When the gas-phase dissociative electron attachment e⁻ + LaCl → La⁻ + Cl is calculated with r2SCAN-D4//ωB97X-D3(BJ) (remark: not checked against measurements; a ground state's spin is unsure; an atom's spin-orbit lowering may be too small), the 0 K thermochemical limit for the reaction is 4.70 eV. We ran PBE0-D3(BJ)//ωB97X-D3(BJ) on the fragmentation of gaseous In(OH)₃ into In(OH)₂ and OH⁻ upon electron capture (remark: not checked against measurements) and found that its 0 K thermochemical limit for the reaction is 1.76 eV. We ran r2SCAN-D4//ωB97X-D3(BJ) on dissociative ionization of gaseous RhCl(CO)₃ to RhCl(CO)₂⁺ + CO + 2e⁻ by electron impact (remark: not checked against measurements) and found that its 0 K thermochemical limit for the reaction is 10.85 eV. When the gas-phase dissociative ionization e⁻ + Mo(NtBu)2Cl2 → Mo(NtBu)Cl2⁺ + NtBu + 2 e⁻ is calculated with ωB97M-V//ωB97X-D3(BJ) (remark: not checked against measurements; the double hybrid and the other functionals disagree), the 0 K thermochemical limit for the reaction is 12.16 eV.